Computed values

PBEsol on rescaled r²SCAN geometries (VASP) predicts that Ga on Si's site at the intrinsic stacking fault on (111) in cubic Si (Fd-3m, No. 227) (defect charge 0, associated charge carrier included, high-doping limit) (remark: not checked against measurements; may be wrong, to judge by measurements) has a segregation energy (on the site nearest the fault plane, negative if bound) of -0.107 eV.
r²SCAN+rVV10 predicts that one NH3 molecule in organosilicate glass (SiCOH) with CH3/Si = 1/3 (Si30C10O55H30 model) (at the bottleneck of one simulation cell, centered 1.25 Å from the nearest atom of the unperturbed glass, shortest guest–host contact H···O 2.10 Å) (remark: the glass is a bond-switching model; a lower path may be missing) has a length of the hop over the barrier of 5.5 Å, a largest net move of an atom of the glass in the hop over the barrier of 1.5 Å, a barrier of that single hop from its shallower side (at coarser settings) of 0.22 eV and a barrier of that single hop from its deeper side (at coarser settings) of 0.75 eV.
r²SCAN+rVV10 predicts that polar orthorhombic (Pca21) ZrO2 with Mg on 3.12% of the cation sites and compensating vacancies on 1.56% of the O sites ((001) film at +1% biaxial strain, one quasi-random Zr31MgO63 cell, uniform polarization reversal with the polar and spacer layers swapping roles) has a mean travel of the anions relative to the cations of 0.521 Å and an effective charge of an anion over its travel of -1.93 e.
PBE0-D3(BJ) gives gaseous Cu(dmap) (dmap: 1-dimethylamino-2-propoxo) a dipole moment of 5.19 D, a HOMO energy of -5.18 eV, a theoretical HOMO-LUMO gap of 3.74 eV, a zero-point energy of 450.3 kJ/mol, a standard entropy at 298 K of 407 J/(mol K) and a harmonic wavenumber of the strongest infrared band of 2998 cm-1.
r²SCAN+rVV10 on rescaled PBEsol geometries gives the (100) surface of TiN (Fm-3m) (unreconstructed) (remark: not checked against measurements) a work function of 2.90 eV. Measurements on TiN (Fm-3m) find a work function of 4.5 eV.
r2SCAN gives fcc Cu Σ11 (332)[1-10] symmetric tilt grain boundary containing C solute (minimum-energy interstitial configuration, one solute per 1.20 nm²) (remark: this method missed its lab check) a segregation energy from an interstitial site in bulk Cu (negative if bound) of -0.93 eV.
r²SCAN+rVV10 on r²SCAN geometries gives an extra Mo atom in hydrogenated amorphous carbon (a-C:H) with 36% H (mean over cells' lowest sites) (remark: not checked against measurements; the glass is a bond-switching model; charge or spin leaves the guest in some cells; inside a band) a transition level above valence band (+2/+1) of -0.96 eV.
LC-ωPBE-D3(BJ)/SMD//B3LYP-D4 predicts that the HF + SiF2(OH)(OSiH3) reaction yielding SiH3(OH) + SiF3(OH) in water (1 mol dm⁻³ in pure water, undissociated forms, no explicit solvent) (remark: checked against only a few measurements; the continuum hydrates HF too weakly) has a Gibbs energy of reaction at 25 °C of -14.8 kJ/mol.